Simulation summary

DFT-HSE06 run on rhombohedral RbSeTeY [R3m, rhombohedral] finished: calculated band gap = 2.19 eV
DFT-HSE06 run on tetragonal AlGaPbSe₄ [P4/nbm, tetragonal] finished: calculated band gap = 1.83 eV